{"formula": "4H-CSi", "case": "(As_Si + Sc_Si) complex, 4H polytype, charge +1, spin 1/2, on the hexagonal site of Si and the quasi-cubic site of Si, about Cs symmetry, nucleus: Sc with 5 C at 2.09 to 2.89 Å, part of the defect, 2.16 Å from the atom with the most spin", "xc": "PBEsol on HSE06 geometries", "remark": "transition-metal guests' couplings missed their lab check", "isotropic ⁴⁵Sc hyperfine coupling a [MHz]": 3.52, "axial ⁴⁵Sc hyperfine coupling b (A∥ = a + 2b) [MHz]": 22.1}
{"formula": "MgO", "case": "(Sc_Mg + V_Mg) complex, charge 0, spin 1/2, about Cs symmetry, nucleus: Sc with 6 O at 2.03 to 2.18 Å, part of the defect, 4.59 Å from the atom with the most spin", "xc": "hybrid DFT (HSE06)", "remark": "transition-metal guests' couplings missed their lab check; HSE06, which gave the structure, may spread the hole too far", "isotropic ⁴⁵Sc hyperfine coupling a [MHz]": -0.19, "axial ⁴⁵Sc hyperfine coupling b (A∥ = a + 2b) [MHz]": 0.18}
{"formula": "AlN", "case": "(C_N + Sc_Al) complex, charge 0, spin 1/2, about C3v symmetry, nucleus: Sc with 3 N at 2.04 to 2.05 Å and 1 C at 2.12 Å, part of the defect, 2.12 Å from the atom with the most spin", "xc": "DD-PBE0 on HSE06 geometries", "remark": "transition-metal guests' couplings missed their lab check", "isotropic ⁴⁵Sc hyperfine coupling a [MHz]": 298, "axial ⁴⁵Sc hyperfine coupling b (A∥ = a + 2b) [MHz]": 32.3}
{"formula": "monoclinic HfO2", "sg": "P21/c", "case": "Sc on Hf's site next to Sc on Hf's site, charge -1, spin 1/2, about C1 symmetry, nucleus: Sc with 7 O at 2.06 to 2.33 Å, part of the defect, 2.17 Å from the atom with the most spin", "xc": "DD-PBE0 on HSE06 geometries", "remark": "transition-metal guests' couplings missed their lab check; this charge is never the stable one", "isotropic ⁴⁵Sc hyperfine coupling a [MHz]": -12.8, "axial ⁴⁵Sc hyperfine coupling b (A∥ = a + 2b) [MHz]": -0.26}
{"formula": "monoclinic O2Zr", "sg": "P2_1/c", "case": "(Nb_Zr + Sc_Zr) complex, charge +1, spin 1/2, about C1 symmetry, nucleus: Sc with 7 O at 2.12 to 2.31 Å, part of the defect, 2.2 Å from the atom with the most spin", "xc": "r²SCAN on HSE06 geometries", "remark": "transition-metal guests' couplings missed their lab check; a lower, rearranged state exists", "isotropic ⁴⁵Sc hyperfine coupling a [MHz]": -13.9, "axial ⁴⁵Sc hyperfine coupling b (A∥ = a + 2b) [MHz]": 0.43}